initially bare Ge(100), with buckled dimers (p(2×2)), then modified (added HF: 6.3 per nm²), recoil ejection of GeF2 from the surface, kick along the outward normal to the group GeF2 as a whole, which has 2 Ge-Ge bonds to the surface and whose Ge lies 3.38 Å below the highest atom, 1.28 nm² cell at 0 K, one trajectory after a recoil of 3.928 eV / r2SCAN molecular dynamics / E_k of GeF2 normal to the surface (t = 20.8 fs) 3.25 eV / E_k of GeF2 normal to the surface (t = 43.3 fs) 2.04 eV / E_k of GeF2 normal to the surface (t = 76.3 fs) 0.81 eV / E_k of GeF2 normal to the surface (t = 142.3 fs) 0.14 eV / E_k of GeF2 normal to the surface (t = 239.8 fs) 0.23 eV / E_k of GeF2 normal to the surface (t = 314.8 fs) 0.26 eV